Computed values

Q: What does HSE06 give for Ru2PtCuAl2 in P4/mmm (remark: doubtful: it includes the strain energy of another functional's geometry)?
A: The ΔEf is -0.5 eV atom⁻¹.

Task: estimate the PBEsol result for the (001) surface of KMnO4 in Pnma (3.7 Å film).
Answer: CBM depth below vacuum 5.3 eV

Task: estimate the LDA result for a neutral Ti-on-Zr antisite (site 1 of 2) in a sheet of Zr2TiPdTe8 (36-atom cell).
Answer: calculated gap between the highest occupied and lowest unoccupied levels 0.000 eV

Task: estimate the PBEsol result for ordered Zn0.75Hg0.25Se0.5Te0.5 in Amm2, No. 38.
Answer: Hill shear modulus 21.40 GPa, Young's modulus E in the Hill approximation 56.64 GPa, Poisson's ratio (Hill) 0.324, longitudinal acoustic velocity (polycrystalline average) 3.608 km s⁻¹, S-wave velocity of the polycrystalline material 1.843 km s⁻¹ and Debye temperature ΘD from the average sound velocity 205.7 K

Q: What does r2SCAN give for Pt4Ru4Mo4WTa3 in Immm, No. 71?
A: The mean density of states in a window of roughly ±0.4 eV centred on EF is 0.663 states/eV per atom and the ΔE_mix vs. Pmmm WMoRuPt and Pmmm TaMoRuPt is -5.240 meV atom⁻¹.

Task: estimate the HSE06 result for FeRaLiF6 (11-20) in P312, No. 149 (slab thickness = 8.0 Å).
Answer: magnetization M 0.6 μB/atom

Task: estimate the r2SCAN result for the neutral Bi_Ge defect in Y6Ge2BiTe3 in C2/m, No. 12 (36-site supercell).
Answer: average outward relaxation of the first-neighbor shell around the defect 0.169 angstrom and largest atomic shift in the host crystal 0.227 angstrom

Task: estimate the r2SCAN result for the neutral Pd_Hf defect in AlNiPdHf in P6_3mc, No. 186 (32-site supercell).
Answer: mean density of states in a window of roughly ±0.4 eV centred on EF 0.528 states/eV per atom

Task: estimate the r2SCAN result for BiAu (10-10) in P6_3/mmc, No. 194 (slab thickness = 4.0 Å) (remark: doubtful).
Answer: work function 3.6 eV

Q: What does PET-MAD-S 1.6 (machine-learned potential) give for ZnAgMg2Ba in I4mm, No. 107?
A: The Hill shear modulus is 13.68 GPa, the Young's modulus E in the Hill approximation is 36.50 GPa, the single-crystal elastic constant C11 is 45.34 GPa, the single-crystal elastic constant C12 is 32.02 GPa, the single-crystal elastic constant C13 is 31.46 GPa and the single-crystal elastic constant C33 is 49.19 GPa.

Q: What does HISS give for CuBO2 (110) in I-42d, No. 122 (slab thickness = 12.2 Å)?
A: The calculated lowest direct bandgap is 4.068 eV.

Q: What does r2SCAN give for the P_O defect in UBa2Na2O2S4 in P-1, No. 2 (substituted fraction x = 1/6)?
A: The calculated gap between the highest occupied and lowest unoccupied levels is 0.134 eV.

Task: estimate the MS-B86bl result for ordered Mg0.5Cd0.5Te (010) in C2/m, No. 12 (slab thickness = 6.3 Å) (remark: doubtful).
Answer: mean density of states in a window of roughly ±0.2 eV centred on EF 0.253 states/eV per atom

Task: estimate the r2SCAN result for IrTi4Zr (010) in C2/m, No. 12 (slab thickness = 6.7 Å).
Answer: mean density of states in a window of roughly ±0.2 eV centred on EF 1.466 states/eV per atom

Q: What does PBEsol give for Ga2Ni3Sc in P6_3/mmc, No. 194?
A: The atomic volume is 13 Å³/atom.

Q: What does PBEsol give for the Sc_Nb defect in Fe3CrNb2 in P6_3/mmc, No. 194 (substituted fraction x = 1/12)?
A: The mean density of states in a window of roughly ±0.4 eV centred on EF is 1.330 states/eV per atom, the spin polarisation near the Fermi level is -11.32 %, the total spin magnetic moment of the cell is 11.32 μB and the maximum local spin moment is 0.941 μB.